| Crystal | Symmetry | Theory | Formation energy referenced to the Cm phases of ScAl3O6 and ScIn3O6 [meV/atom] |
|---|---|---|---|
| monoclinic ScAl2InO6 | No. 8 | SCAN | 29.86 |